DFT results

- Sr₉Sn₃O₂ [P3̄m1, trigonal]: DFT-r2SCAN computed HOMO-LUMO gap 0.150 eV
- Pd₂Ni₆N [Fm3̄m, cubic]: SevenNet-l3i5 (machine-learned potential) formation energy from the elements 0.00 eV/atom